DFT results

We ran transition-state theory on rev-vdW-DF2//r²SCAN+rVV10 on the reaction [C4H9S]* + RuCpEt(CO)2 → [C4H9S]Ru(C5H5)Et(CO)* + CO (RuCpEt(CO)2 = dicarbonyl(cyclopentadienyl)(ethyl)ruthenium) at a full inhibitor layer of butanethiol (bound by BuSH → C4H9S* + ½ H2; 5.6 per nm²), less one molecule per cell, on clean TiN (100) facet (supercell area 1.78 nm², p_gas = 10 Pa) (remark: not checked against measurements; a higher saddle may lie on the way; from a constrained structure, not a true saddle; its electronic state is in doubt; other bonds change too; the reference layer relaxed to a lower form; with estimated vibrations) and found that its log10 of net reaction events per site per second at 150 °C, disregarding competing reactions is -38.6, its log10 of net reaction events per site per second at 250 °C, disregarding competing reactions is -31.6 and its log10 of net reaction events per site per second at 350 °C, disregarding competing reactions is -26.9.
We ran transition-state theory on optB88-vdW//r²SCAN+rVV10 on the reaction Ru(tmm)(CO)3 → Ru(tmm)(CO)2* + CO (Ru(tmm)(CO)3 = tricarbonyl(trimethylenemethane)ruthenium) on aminated monoclinic HfO2(001), with 3.8 bridging NH2 and 3.8 bridging OH per nm² (1.06 nm² cell, gas at 10 Pa) (remark: r2SCAN+rVV10 missed its lab check on sticking probabilities; a lower path may exist; a lower, reacted state exists; the slab has a lower form) and found that its log10 of net reaction events per site per second at 150 °C, disregarding competing reactions is -11.0, its log10 of net reaction events per site per second at 250 °C, disregarding competing reactions is -8.9, its log10 of net reaction events per site per second at 350 °C, disregarding competing reactions is -7.4 and its log10 of net reaction events per site per second at 450 °C, disregarding competing reactions is -6.3.
We ran transition-state theory on optB88-vdW//r²SCAN+rVV10 on the reaction [C7H5O2]* + Hf(NMe2)4 → NMe2* + [C7H5O2]Hf(NMe2)3* (Hf(NMe2)4 = tetrakis(dimethylamido)hafnium) at a full inhibitor layer of benzoic acid (bound by PhCOOH → C7H5O2* + ½ H2; 2.0 per nm²) on clean W(110) (supercell area 1.48 nm², p_gas = 10 Pa) (remark: not checked against measurements; with estimated vibrations) and found that its log10 of net reaction events per site per second at 150 °C, disregarding competing reactions is -24.0, its log10 of net reaction events per site per second at 250 °C, disregarding competing reactions is -20.8 and its log10 of net reaction events per site per second at 350 °C, disregarding competing reactions is -18.5.
When the reaction Cl* + MoOCl4 → MoOCl5* (bound by one of its O in the place of that Cl) on α-cristobalite SiO2(101) with 4.9 Cl per nm² (1.63 nm² cell, gas at 10 Pa) is calculated with transition-state theory on HSE06-D3(BJ)//r²SCAN+rVV10 (remark: r2SCAN+rVV10 missed its lab check on sticking probabilities; the product can fall back, so it assumes a further step that takes 1 s; with estimated vibrations), the log10 of net reaction events per site per second at 150 °C, disregarding competing reactions is -13.6, the log10 of net reaction events per site per second at 250 °C, disregarding competing reactions is -13.5, the log10 of net reaction events per site per second at 350 °C, disregarding competing reactions is -13.5 and the log10 of net reaction events per site per second at 450 °C, disregarding competing reactions is -13.5.
We ran transition-state theory on r²SCAN+rVV10 on the reaction HfCl4 → HfCl3* + Cl* at a full inhibitor layer of butanethiol (bound by BuSH → C4H9S* + ½ H2; 5.9 per nm²) on clean Cu(100) (supercell area 1.01 nm², p_gas = 10 Pa) (remark: not checked against measurements; an inhibitor lifts off the surface, over an unknown barrier; includes a rearrangement of the surface; the inhibitors move aside, over an unknown barrier; the product can fall back, so it assumes a further step that takes 1 s; with estimated vibrations) and found that its log10 of net reaction events per site per second at 150 °C, disregarding competing reactions is -24.5, its log10 of net reaction events per site per second at 250 °C, disregarding competing reactions is -22.1 and its log10 of net reaction events per site per second at 350 °C, disregarding competing reactions is -20.5.
We ran transition-state theory on optB88-vdW//r²SCAN+rVV10 on the reaction [C6H8]H* + RuO4 → [C6H8]ORuO2(OH)* at a full inhibitor layer of 1-hexyne (bound by BuCCH → C6H9* + ½ H2; 6.3 per nm²) on clean Ru(0001) (supercell area 1.57 nm², p_gas = 10 Pa) (remark: not checked against measurements; an unconfirmed saddle; its electronic state is in doubt; the adsorbed precursor is ionized, so this holds only at about one per cell; with estimated vibrations) and found that its log10 of net reaction events per site per second at 150 °C, disregarding competing reactions is -5.1, its log10 of net reaction events per site per second at 250 °C, disregarding competing reactions is -4.2 and its log10 of net reaction events per site per second at 350 °C, disregarding competing reactions is -3.6.